Calculated properties

PbBrI (space group R3m, No. 160), +2.4% (0001) biaxial strain / rev-vdW-DF2 / energy relative to the unstrained structure: 3.326 meV atom⁻¹ / average in-plane normal stress (+ tensile, − compressive): 0.570 GPa
Y2O3 (space group R-3c), +1.5% biaxial strain in the (0001) plane / PBE / energy relative to the unstrained structure: 5.738 meV atom⁻¹ / average in-plane normal stress (+ tensile, − compressive): 4.266 GPa
TiGeSi (space group Fdd2, No. 43), +0.8% (001) biaxial strain / PET-OMat-S (machine-learned potential) / energy relative to the unstrained structure: 2.053 meV atom⁻¹ / average in-plane normal stress (+ tensile, − compressive): 2.660 GPa
silicon-II, uniaxial strain ε = +2.4% along [110] / PET-OMAD-S (machine-learned potential) / energy relative to the unstrained structure: 3.973 meV atom⁻¹ / applied uniaxial stress (σ > 0 for tension): 3.481 GPa
NaCl-type lanthanum monosulfide, -1% (001) biaxial strain / PET-OMat-S (machine-learned potential) / energy relative to the unstrained structure: 3.208 meV atom⁻¹ / average in-plane normal stress (+ tensile, − compressive): -2.086 GPa
Ge2SSe, nanosheet, +1.2% equibiaxial in-plane strain / PBE / energy relative to the unstrained structure: 1.419 meV atom⁻¹ / mean normal membrane stress (tension positive): 0.580 N/m
zirconium titanate (space group P2_12_12, No. 18), -0.5% (010) biaxial strain / PET-OMat-S (machine-learned potential) / energy relative to the unstrained structure: 0.554 meV atom⁻¹ / average in-plane normal stress (+ tensile, − compressive): -1.548 GPa
rutile magnesium fluoride, +1% (001) biaxial strain / PBE+D3(BJ) / energy relative to the unstrained structure: 0.858 meV atom⁻¹ / average in-plane normal stress (+ tensile, − compressive): 1.780 GPa
La2ZnTi3O10 (space group I-4m2, No. 119), +0.5% (001) biaxial strain / PBE / energy relative to the unstrained structure: 0.422 meV atom⁻¹ / average in-plane normal stress (+ tensile, − compressive): 1.150 GPa
B11 TiCu, uniaxial strain ε = -1% along [001] / PET-OMAD-S (machine-learned potential) / energy relative to the unstrained structure: 0.587 meV atom⁻¹ / applied uniaxial stress (σ > 0 for tension): -1.392 GPa
SiGe5N8 (space group Pm, No. 6), biaxially strained by +1.5% in the (010) plane, cell otherwise fixed / PET-OMat-S (machine-learned potential) / energy relative to the unstrained structure: 7.449 meV atom⁻¹ / average in-plane normal stress (+ tensile, − compressive): 6.257 GPa
HfTiO4 (space group P21212), +4.5% shear strain between [100] and [010] / LDA / energy relative to the unstrained structure: 7.846 meV atom⁻¹ / shear component of the stress tensor: 5.148 GPa
CrFeNi2 (space group Pmmm, No. 47), -0.8% (001) biaxial strain / MEAM (force field) / energy relative to the unstrained structure: 1.332 meV atom⁻¹ / average in-plane normal stress (+ tensile, − compressive): -2.358 GPa
W3MoSe4Te3S (space group Pm, No. 6), [100], [010] shear strain component = +3.38% / PET-MAD-S 1.6+D3(BJ) (machine-learned potential) / energy relative to the unstrained structure: 5.244 meV atom⁻¹ / shear component of the stress tensor: 2.200 GPa
Zr3Ga2 (space group P4/mbm, No. 127), biaxially strained by +1.5% in the (001) plane, cell otherwise fixed / PBEsol (remark: doubtful) / energy relative to the unstrained structure: 7.004 meV atom⁻¹
Na3WN3 (space group Cc, No. 9), biaxially strained by +1.5% in the (010) plane, cell otherwise fixed / PBE / energy relative to the unstrained structure: 2.360 meV atom⁻¹ / average in-plane normal stress (+ tensile, − compressive): 1.677 GPa
GaAl2InO6 (space group Cm, No. 8), +1% (001) biaxial strain / MACE-MPA-0 (machine-learned potential) / energy relative to the unstrained structure: 1.551 meV atom⁻¹ / average in-plane normal stress (+ tensile, − compressive): 2.290 GPa
BaTeSe (space group Fmmm), +1% biaxial strain in the (010) plane / PET-OMat-S (machine-learned potential) / energy relative to the unstrained structure: 1.703 meV atom⁻¹ / average in-plane normal stress (+ tensile, − compressive): 0.741 GPa
TiCoNi2Al2 (space group P3m1, No. 156), +2% (0001) biaxial strain / EAM (force field) / energy relative to the unstrained structure: 6.940 meV atom⁻¹ / average in-plane normal stress (+ tensile, − compressive): 3.777 GPa
CdHgSSe (space group P3m1, No. 156), +2% (0001) biaxial strain / Stillinger-Weber (force field) / energy relative to the unstrained structure: 7.019 meV atom⁻¹ / average in-plane normal stress (+ tensile, − compressive): 2.080 GPa
SrAl2ZrO6 (space group Imm2), -0.8% biaxial strain in the (001) plane / PBE / energy relative to the unstrained structure: 1.487 meV atom⁻¹ / average in-plane normal stress (+ tensile, − compressive): -2.502 GPa
MgCuZn (space group Imma), +0.8% biaxial strain in the (001) plane / PET-MAD-S 1.6 (machine-learned potential) / energy relative to the unstrained structure: 0.923 meV atom⁻¹ / average in-plane normal stress (+ tensile, − compressive): 1.212 GPa
LaH2F (space group P6/mmm), -3% uniaxial strain along [11-20] / PBEsol / energy relative to the unstrained structure: 4.896 meV atom⁻¹ / applied uniaxial stress (σ > 0 for tension): -3.055 GPa
Cu4Al3 (space group C2/m, No. 12), biaxially strained by +2% in the (001) plane, cell otherwise fixed / EAM (force field) / energy relative to the unstrained structure: 9.982 meV atom⁻¹ / average in-plane normal stress (+ tensile, − compressive): 6.064 GPa
Si3C5, sheet, +1.6% biaxial strain in its plane / MACE-MPA-0+D3(BJ) (machine-learned potential) / energy relative to the unstrained structure: 7.107 meV atom⁻¹ / mean normal membrane stress (tension positive): 3.655 N/m
SnO2 (space group I4/m), +0.8% uniaxial strain along [001] / vdW-DF-cx / energy relative to the unstrained structure: 0.675 meV atom⁻¹ / applied uniaxial stress (σ > 0 for tension): 1.703 GPa
vanadium dioxide (space group Pnma, No. 62), [100], [001] shear strain component = +5.4% / MACE-MPA-0 (machine-learned potential) (remark: doubtful: it relaxed to a cell whose proportions differ from the given one's by over 8%) / energy relative to the unstrained structure: 3.196 meV atom⁻¹ / shear component of the stress tensor: 1.116 GPa
In5AlP6 (space group Pm, No. 6), +1% (001) biaxial strain / PET-MAD-S 1.6+D3(BJ) (machine-learned potential) / energy relative to the unstrained structure: 2.160 meV atom⁻¹ / average in-plane normal stress (+ tensile, − compressive): 1.398 GPa
Cd6S5Se (space group P3m1), +1.6% biaxial strain in the (10-10) plane, other dimensions held / MACE-MPA-0 (machine-learned potential) / energy relative to the unstrained structure: 4.561 meV atom⁻¹ / average in-plane normal stress (+ tensile, − compressive): 1.637 GPa
Ga2AlN3 (space group Cc), -3% biaxial strain in the (001) plane / PET-MAD-S 1.6 (machine-learned potential) / energy relative to the unstrained structure: 31.08 meV atom⁻¹ / average in-plane normal stress (+ tensile, − compressive): -15.78 GPa
double perovskite LiSr2ReO6 (space group Fm-3m, No. 225), uniaxial strain ε = +1% along [111] / PBEsol / energy relative to the unstrained structure: 0.600 meV atom⁻¹ / applied uniaxial stress (σ > 0 for tension): 1.667 GPa
Nb6As5P (space group C2, No. 5), biaxially strained by +3% in the (001) plane, cell otherwise fixed / PBEsol / energy relative to the unstrained structure: 37.72 meV atom⁻¹ / average in-plane normal stress (+ tensile, − compressive): 11.40 GPa